{"compound": "cubic FePdZr2", "space_group": "Fm-3m, no. 225", "system": "double counting: fixed, bands: pbesol, kelvin: 600", "method": "PBEsol+DMFT at 600 K with a fixed double counting", "magnetic ions' share of the states at the poorer edge of the gap by DMFT, taken as 0 if there is no gap or a wide band sets it [%]": 0.00}
{"compound": "orthorhombic Co2Fe2Si2Zr", "space_group": "Pnnm, no. 58", "system": "double counting: fixed, bands: r2scan, kelvin: 600", "method": "r2SCAN+DMFT at 600 K with a fixed double counting", "magnetic ions' share of the states at the poorer edge of the gap by DMFT, taken as 0 if there is no gap or a wide band sets it [%]": 0.00}
{"compound": "rhombohedral C2Cr4NNb", "space_group": "R-3m, no. 166", "system": "double counting: fixed, bands: pbesol, kelvin: 600", "method": "PBEsol+DMFT at 600 K with a fixed double counting", "magnetic ions' share of the states at the poorer edge of the gap by DMFT, taken as 0 if there is no gap or a wide band sets it [%]": 0.00}
{"compound": "La2MnGa10", "space_group": "I4/mmm", "system": "double counting: fixed, bands: pbesol, kelvin: 600", "method": "PBEsol+DMFT at 600 K with a fixed double counting", "magnetic ions' share of the states at the poorer edge of the gap by DMFT, taken as 0 if there is no gap or a wide band sets it [%]": 0.00}
{"compound": "orthorhombic MgMnN2", "space_group": "Pnma, no. 62", "system": "double counting: following, bands: r2scan, kelvin: 600", "method": "r2SCAN+DMFT at 600 K", "magnetic ions' share of the states at the poorer edge of the gap by DMFT, taken as 0 if there is no gap or a wide band sets it [%]": 0.00}
{"compound": "Pd3Se2", "space_group": "R32", "method": "PBEsol+DMFT at 600 K with a fixed double counting", "magnetic ions' share of the states at the poorer edge of the gap by DMFT, taken as 0 if there is no gap or a wide band sets it [%]": 0.00}
{"compound": "CuAl2-type FeZr2", "system": "double counting: fixed, bands: pbesol, kelvin: 600", "method": "PBEsol+DMFT at 600 K with a fixed double counting", "magnetic ions' share of the states at the poorer edge of the gap by DMFT, taken as 0 if there is no gap or a wide band sets it [%]": 0.00}
{"compound": "Fe4Pd", "space_group": "I4/mmm", "system": "double counting: fixed, bands: pbesol, kelvin: 600", "method": "PBEsol+DMFT at 600 K with a fixed double counting", "magnetic ions' share of the states at the poorer edge of the gap by DMFT, taken as 0 if there is no gap or a wide band sets it [%]": 0.00, "mean lasting moment of the Fe atoms by DMFT [μB]": 2.20}
{"compound": "rhombohedral Ga2S6V3", "space_group": "R32, no. 155", "system": "double counting: fixed, bands: pbesol, kelvin: 600", "method": "PBEsol+DMFT at 600 K with a fixed double counting", "magnetic ions' share of the states at the poorer edge of the gap by DMFT, taken as 0 if there is no gap or a wide band sets it [%]": 0.00}
{"compound": "hexagonal Co2CrSi2V", "space_group": "P-62m, no. 189", "method": "r2SCAN+DMFT at 600 K with a fixed double counting", "magnetic ions' share of the states at the poorer edge of the gap by DMFT, taken as 0 if there is no gap or a wide band sets it [%]": 0.00}
{"compound": "TiTa2FeCoGeC3", "space_group": "P4mm", "system": "double counting: fixed, bands: r2scan, kelvin: 600", "method": "r2SCAN+DMFT at 600 K with a fixed double counting", "magnetic ions' share of the states at the poorer edge of the gap by DMFT, taken as 0 if there is no gap or a wide band sets it [%]": 0.00}
{"compound": "MgFe3Ni4Sb4", "space_group": "P-43m", "system": "double counting: fixed, bands: r2scan, kelvin: 600", "method": "r2SCAN+DMFT at 600 K with a fixed double counting", "magnetic ions' share of the states at the poorer edge of the gap by DMFT, taken as 0 if there is no gap or a wide band sets it [%]": 0.00, "mean lasting moment of the Fe atoms by DMFT [μB]": 2.65}
{"compound": "hexagonal GaN2Ti3", "space_group": "P6_3/mmc, no. 194", "method": "PBEsol+DMFT at 600 K", "magnetic ions' share of the states at the poorer edge of the gap by DMFT, taken as 0 if there is no gap or a wide band sets it [%]": 0.00}
{"compound": "cubic BaCoGa6La", "space_group": "F-43m, no. 216", "system": "double counting: fixed, bands: r2scan, kelvin: 600", "method": "r2SCAN+DMFT at 600 K with a fixed double counting", "magnetic ions' share of the states at the poorer edge of the gap by DMFT, taken as 0 if there is no gap or a wide band sets it [%]": 0.00}
{"compound": "orthorhombic CoSn4", "space_group": "Ccce, no. 68", "method": "PBEsol+DMFT at 600 K with a fixed double counting", "magnetic ions' share of the states at the poorer edge of the gap by DMFT, taken as 0 if there is no gap or a wide band sets it [%]": 0.00}
{"compound": "cubic CoNi2Zn", "space_group": "Fm-3m, no. 225", "system": "double counting: fixed, kelvin: 600", "method": "PBEsol+DMFT at 600 K with a fixed double counting", "magnetic ions' share of the states at the poorer edge of the gap by DMFT, taken as 0 if there is no gap or a wide band sets it [%]": 0.00, "mean lasting moment of the Co atoms by DMFT [μB]": 1.70}